{"formula": "baddeleyite (zirconium oxide)", "case": "Ge_Zr-V_O complex, charge -1, spin 1/2, on the O site with 3 Zr at a mean 2.09 Å, about C1 symmetry, nucleus: Zr with 6 O at 2.03 to 2.19 Å, 3.5 Å from the atom with the most spin", "xc": "HSE06", "remark": "the isotropic part lacks core polarization", "⁹¹Zr anisotropic hyperfine coupling constant b (A∥ = a + 2b) [MHz]": -4.74}
{"formula": "HfZrO4", "sg": "Pc", "case": "Ga on Hf's site next to Ti on Hf's site, polar orthorhombic phase, Hf and Zr in alternate (001) planes, charge 0, spin 1/2, about C1 symmetry, nucleus: Zr with 7 O at 2.03 to 2.25 Å, 2.18 Å from the atom with the most spin", "xc": "HSE06", "remark": "hardly checked against measurements for such a metal; a lower, rearranged state exists; the isotropic part lacks core polarization", "⁹¹Zr anisotropic hyperfine coupling constant b (A∥ = a + 2b) [MHz]": -0.35}